First-principles data

ordered Hf0.5Zr0.5O2 [No. 2], Er_Zr defect, ordered structure, atoms exchanged with the bulk elements by rev-vdW-DF2 with HSE06 band edges (remark: the guest's 4f shell is frozen; not checked against measurements) → formation energy for EF in the middle of the band gap 0.82 eV, q minimizing the formation energy E_f(q) at EF = Eg/2 above the VBM -1 e
bare Cu2O(111), ordered monolayer of the carboxylic acid C11H5F17O2 (R-COOH → RCOO* + H*, R = 1H,1H,2H,2H-perfluorodecyl, H* on a surface anion), 2.15 molecules per nm², 2 per cell by rev-vdW-DF2 (remark: this kind of calculation missed its lab check; such changes were mostly too negative; a non-stoichiometric surface may be more stable; protons moved, so the layer isn't quite the equation's product; includes a rearrangement of the surface) → ΔΦ (vacuum level shift, no band bending) 0.04 eV
gas-phase reaction CH3NCO → CH3 + NCO by r2SCAN+rVV10//PBE0-D3(BJ) (remark: not checked against measurements) → heat of reaction, ΔH, at 298 K 357.8 kJ mol⁻¹
Cu [Fm-3m], solute Mn on the (100) surface, unreconstructed, with the step along [011], on the vicinal (9 -1 1) surface with terraces 11.4 Å wide, one Mn per 7.6 Å of step, with Mn in place of a step-edge Cu atom by DFT-PBEsol → height relative to the unrelaxed step edge 0.05 Å, lateral position relative to the bulk-terminated step edge (lower-terrace side positive) -0.02 Å, minimum Mn-Cu distance 2.55 Å
additional lithium atom in an amorphous Si-rich SiN:H matrix with 13 atomic percent hydrogen, charge state q = +1, arithmetic mean over cells by DFT (r2SCAN) (remark: the glass is a bond-switching model) → net spin moment at the start of migration 0 μ_B, NN distance of Li (initial state, IS, of the migration path) 2.02 Å, network deformation energy of the glass in the initial configuration of the diffusion hop 0.41 eV
2H-WSe2, Sr_W defect by hybrid DFT (HSE06) (remark: a further charge may be stable) → maximum stable charge state 0.00 e, lowest thermodynamically stable charge state -2 e
clean W(110), trimethylaluminium adsorbed on a full inhibitor layer of aniline (bound by aniline → C6H6N* + ½ H2; 2.0 per nm²), supercell area 1.48 nm², p_gas = 10 Pa by transition-state theory on rev-vdW-DF2//r2SCAN+rVV10 (remark: not checked against measurements; with estimated vibrations) → log10 θeq of the intact molecule at 250 °C, neglecting reactions -3.4
Gd-substituted wurtzite GaN (16.7% cation-site substitution), ε = +1% (biaxial), (0001) film, Ga40Gd8N48 SQS supercell, collective wurtzite-to-wurtzite inversion via the layered-hexagonal geometry by DFT (r2SCAN) (remark: the same calculation in r2SCAN+rVV10 missed its lab check; real films switch at far lower fields) → theoretical intrinsic coercivity from the steepest slope of the polarization-reversal path, forward 34.6 MV/cm, intrinsic coercive field from the maximum slope of the switching path, backward 34.7 MV/cm